First-principles data

Task: estimate the GGA-PBEsol result for TaNbPt4Al10 in Cmmm, orthorhombic (remark: doubtful: the cells may differ in a second way, such as a distortion that only some of them made, so their differences needn't come from the stated change).
Answer: ΔE_mix vs. I4/mmm NbPt2Al5 and I4/mmm TaPt2Al5 4.637 meV/atom